First-principles data

low-density a-InGaZnO4 (ρ = 5.24 g/cm³), Ga atom (neighbours O at 1.84, 1.84 and 1.88 Å; nearest metal Zn at 3.04 Å; 1.84 Å from the defect) with the most spin in its sphere at an O vacancy holding one H (charge 0; as H on metal; the missing O was bonded to 1 Ga and 2 Zn; nearest metals Ga at 1.8 Å, Zn at 1.9 Å, Zn at 2.1 Å, Zn at 2.8 Å and Zn at 3.8 Å) | HSE06 on r²SCAN geometries (remark: a learned potential made the glass; it may ionize in a larger cell; this form is never the stable one in HSE06) | integrated s spin density within the atom's PAW sphere 0.073 electrons | p component of the local spin magnetization in the PAW sphere 0.073 electrons | d component of the site-projected spin magnetisation (PAW sphere) 0.009 electrons